DFT results

crystal	system	theory	remark	result
amorphous phase of MgAl2O4	one H2 molecule, at one cell's bottleneck, in a ring of 3 Al, 1 Mg and 4 O atoms, centred 1.68 Å from the nearest atom of the undisturbed glass, closest contact H to Al 1.89 Å	r2SCAN+rVV10	not checked against measurements; a learned potential made the glass	permeation barrier (highest point on the lowest-barrier path through the glass, relative to the free gas) 1.97 eV; overall diffusion barrier along the optimal minimum-energy path (MEP) through the glass, referenced to the lowest-energy site 1.69 eV; permeation-barrier zero-point correction ΔE_ZPE 0.22 eV
amorphous phase of LaAlO3	one He atom, at one cell's bottleneck, in a ring of 2 Al, 2 La and 4 O atoms, centred 1.83 Å from the nearest atom of the undisturbed glass, closest contact He to O 2.09 Å	rev-vdW-DF2 on r2SCAN+rVV10 geometries	not checked against measurements; a learned potential made the glass; the top is approximate, as no saddle converged	permeation barrier (highest point on the lowest-barrier path through the glass, relative to the free gas) 1.47 eV; overall diffusion barrier along the optimal minimum-energy path (MEP) through the glass, referenced to the lowest-energy site 1.28 eV
amorphous phase of CaMgSi2O6	one N2 molecule, at one cell's bottleneck, in a ring of 2 Ca, 1 Mg, 3 Si and 6 O atoms, centred 1.46 Å from the nearest atom of the undisturbed glass, closest contact N to O 2.38 Å	r2SCAN on r2SCAN+rVV10 geometries	not checked against measurements; a learned potential made the glass; bonds of the glass change; a lower path may be missing	permeation barrier (highest point on the lowest-barrier path through the glass, relative to the free gas) 3.23 eV; overall diffusion barrier along the optimal minimum-energy path (MEP) through the glass, referenced to the lowest-energy site 2.32 eV
amorphous phase of HfAl2O5	one N2 molecule, at one cell's bottleneck, in a ring of 3 Al, 1 Hf and 4 O atoms, centred 1.99 Å from the nearest atom of the undisturbed glass, closest contact N to O 2.11 Å	PBE0-D3(BJ) on r2SCAN+rVV10 geometries	not checked against measurements; a learned potential made the glass; bonds of the glass change; for the intact gas, which may also react with the glass; the gas is partly an ion, which semilocal DFT favours; a lower path may be missing	permeation barrier (highest point on the lowest-barrier path through the glass, relative to the free gas) 4.86 eV; overall diffusion barrier along the optimal minimum-energy path (MEP) through the glass, referenced to the lowest-energy site 4.03 eV